Task: estimate the r2SCAN result for tetragonal Mg2CrRh5B2 in P4/mbm.
Answer: atomic volume 13 Å3/atom

Q: What does r2SCAN give for tetragonal Hf5CoSb2 in I4/mcm?
A: The ρ_calc is 12.14 g/cm^3, the signed distance to the hull of all other phases (positive above) is 59 meV atom⁻¹, the atomization energy per atom is 5.68 eV/atom and the DOS at E_F is 0.77 per eV per atom.

Q: What does r²SCAN+U give for TiW7Si16O48 in C2?
A: The ρ_calc is 4.80 g/cm^3 and the signed distance to the hull of all other phases (positive above) is 77 meV atom⁻¹.

Task: estimate the r2SCAN result for hexagonal Ti10Ga3As3 in P-62m.
Answer: atomic volume 16 Å3/atom

Q: What does r²SCAN+U give for a neutral oxygen vacancy (VO) in trigonal Ba3MnNb2O9 in P-3m1 (O-rich growth conditions)?
A: The formation energy E_f is 6.2 eV.

Q: What does r2SCAN give for the (110) facet of monoclinic Hf8C3N2 in C2/m?
A: The specific surface energy is 2.4 J/m^2.

Q: What does an optimally tuned hybrid (PBE-based) give for o'-P2O5 in Pnma?
A: The min. direct gap minus E_g (optimally tuned hybrid DFT) is 0.00 eV, the tuned percentage of short-range HF exchange is 38.3 % and the position variance ⟨r²⟩ − ⟨r⟩² of the tuning Wannier function is 0.93 Å².

Task: estimate the r²SCAN+rVV10 result for rhombohedral Sc4CS2 in R-3m.
Answer: enthalpy of formation -1.5 eV/atom

Task: estimate the r²SCAN+rVV10 result for the iron interstitial (Fe_i) in orthorhombic CsSmSiS4 in P212121 (remark: 4f moments left out).
Answer: binding energy of a single interstitial Fe atom -2.54 eV, relaxation volume of one Fe interstitial 14.2 Å³ and total magnetic moment of the cell with one extra Fe atom relative to the pristine cell 2 μB

Task: estimate the r2SCAN result for trigonal TiGa4C4 in P-3m1.
Answer: atomic volume 12 Å3/atom

Q: What does r²SCAN+U give for SrLaFeSnO6 in Pc?
A: The maximum local magnetic moment is 4.01 μB, the μ_0M_s is 0.00 T and the energy gain of the FM state over the most stable alternative spin configuration is -25 meV per magnetic atom.

Task: estimate the r²SCAN+rVV10 result for rhombohedral InGaO2 in R-3m.
Answer: particle elongation (Gibbs–Wulff construction) 1, equilibrium crystal shape (ECS) flatness 1.62, proportion of the equilibrium particle surface occupied by the dominant facet type 27 %, average surface energy of the equilibrium crystal shape 1.10 J/m^2, formation energy of a 5 nm nanoparticle -1.587 eV/atom and Wadell sphericity of the Wulff polyhedron 0.89

Task: estimate the r2SCAN result for Sn11OsO24 in Pmmm.
Answer: maximum local magnetic moment 1.02 μB, μ_0M_s 0.00 T and energy gain of the FM state over the most stable alternative spin configuration -6 meV per magnetic atom

Q: What does r2SCAN give for orthorhombic Co2Ge in Pnma (nonmagnetic calculation)?
A: The enthalpy of formation is 0.1 eV/atom.

Q: What does r2SCAN give for Th3Co2Si3 in Cmcm?
A: The enthalpy of formation is -0.7 eV/atom.

Task: estimate the r²SCAN+rVV10 result for tetragonal KAgSe in P4/nmm.
Answer: B_0 34 GPa

Q: What does r²SCAN+U give for Sr16Cu7MoO28 in P1?
A: The B_0 is 95 GPa.

Q: What does PBEsol give for YZr2Sn in Cmcm?
A: The modulus of elasticity in shear is 43 GPa and the Young's modulus (Y) is 109 GPa.

Task: estimate the r2SCAN result for Sn3GeO8 in Immm.
Answer: modulus of elasticity in shear 102 GPa and Young's modulus (Y) 264 GPa

Task: estimate the r²SCAN+rVV10 result for Ta3Sb in Pm-3n.
Answer: calculated bandgap energy 0.0 eV
As measured, Ta3Sb (Pm-3n) has a band gap of 0 eV (A15, a metal, no gap).

Q: What does the study of a defect (r²SCAN, against HSE06's band edges) give for N on Si's site in 6H-SiC in P63mc?
A: The defect formation energy at mid-gap under the most favorable growth conditions is 7.02 eV.

Q: What does r2SCAN give for the (015) facet of orthorhombic PdCuZn3 in Pnma?
A: The work function φ is 4.7 eV.

Task: estimate the r²SCAN+rVV10 result for orthorhombic Ge4S9 in Pca21.
Answer: ρ_calc 2.87 g/cm^3, signed distance to the hull of all other phases (positive above) 12 meV atom⁻¹ and atomization energy per atom 3.74 eV/atom

Q: What does r2SCAN give for tetragonal AgCuInGaTe4 in I-4?
A: The electronic part of the relative permittivity at the r²SCAN level is 11.02.